Calculated properties

RhZn2In (space group I4/mmm) was studied in r²SCAN, where its DOS at the Fermi level equals 0.27 per eV per atom. Sc12Ni6Te (space group Im-3) was studied in r²SCAN, where its absorptive part of the interband relative permittivity at 3 eV equals 13 and its absorptive part of the interband relative permittivity at 5 eV equals 6.7. Within r²SCAN, Y3Fe7Co2 (space group R-3m) is found to have a DOS at the Fermi level of 0.55 per eV per atom. Within r2SCAN shifted to the HSE06 gap, RbLiMg(BH4)4 (space group Aea2) is found to have a n (E ∥ a, λ = 589 nm) of 1.56, a RI at 589 nm (along b) of 1.54 and a refractive index at 589 nm for light polarized along c of 1.55. Within r²SCAN, LaRhPdSn (space group P-3m1) is found to have a closest Pd–Sn contact distance of 2.73 Å, a closest Rh–Sn contact distance of 2.73 Å and a closest La–Rh contact distance of 2.95 Å. Within r²SCAN, SrPtUO6 (space group P-31c) is found to have an energy separation between the two highest valence bands of 0.00 eV. Within r²SCAN, Nd4MgRu (space group F-43m) is found to have a CIELAB lightness L* of 81, a redness (a*) of -1, a yellowness (b*) of -2 and a C* (CIELAB color) of 2. Within r2SCAN+rVV10, LaBiOTe2 (space group P4/nmm) is found to have an electron DOS mass m_de of 1.2 m0, an effective density of states at the conduction band edge at 300 K of 3.3e+19 cm⁻³, an energy separation to the next conduction band of 0.00 eV, an effective mass (holes) of 1.0 m0, a hole density-of-states effective mass of 3.6 m0 and an effective DOS N_v (T = 300 K) of 1.7e+20 cm⁻³. Within r²SCAN, MgPd4Al3 (space group P4/mmm) is found to have a magnitude of e²qQ/h at the Pd site of 8.84 MHz and a highest-frequency Pd NQR line of 2.51 MHz. AgAuS4 (space group P2/c) was studied in r²SCAN, where its band gap pressure coefficient equals -47.0 meV/GPa, its calculated dE_g/d ln V equals 1.79 eV and its hydrostatic bulk modulus equals 38.0 GPa. Within r²SCAN, SrPt4Bi (space group F-43m) is found to have an absorptive part of the interband relative permittivity at 3 eV of 14 and an absorptive part of the interband relative permittivity at 5 eV of 8.2. Within r²SCAN, Ag2AuGe (space group F-43m) is found to have an avg. Bader vol. (Ag) of 16.6 Å3, an avg. Bader vol. (Au) of 20.5 Å3 and an avg. Bader vol. (Ge) of 16.7 Å3.